Q: What does r2SCAN ΔSCF on r2SCAN+rVV10 geometries give for a surface Al atom (bonded to F and 3 N; 1.7 Å below the adsorbate-free surface's top heavy atom; one of 3 alike) beside intact adsorbed pyridine on AlN (0001) face with adsorbed fluorine (F/top-layer Al atomic ratio = 0.75) (surface concentration Γ = 1.00 nm⁻²) (remark: its lab check passed, but had no case like this; the slab has an unscreened polarization field; the slab's own field lowers the top's lines by roughly 0.55 eV against the substrate's; its calibration, in a metal, may not carry over; a bond of the surface opens)?
A: The Al 2p3/2 binding energy (referenced to the vacuum level of the adsorbate-free surface, calibrated to one measured line) is 79.75 eV.